Zr5In3, (110) slab, approximately 8 Å in thickness, {101}-oriented with respect to the parent tetragonal axes by HSE06 hybrid DFT => density of states within about 0.2 eV of the Fermi level 0.858 states/eV per atom
Nb2Ir2In (P4/mbm), (100) surface, 11.5 Å film by r2SCAN meta-GGA => calculated band gap 0.00 eV
orthorhombic V2TiO5 (001) (Cmcm, #63), thickness t = 14.6 Å by DFT (PBEsol) => density of states within about 0.2 eV of the Fermi level 0.727 states/eV per atom, spin polarisation near the Fermi level 99.38 %, largest spin moment on one atom 1.456 μB
orthorhombic SrMgZn2F8 (Cmmm, #65), gallium atom occupying a zinc lattice site, on 1 of 8 sublattice sites by DFT (PBEsol) => substitution energy 1.20 eV